## cubic SnRbCsI6 (F-43m, #216)
GGA-PBEsol results
remark: doubtful: the cell and its end members may not have kept one structure
mixing energy relative to Cs2SnI6 and Rb2SnI6 in the Fm-3m structure: 0.192 meV atom⁻¹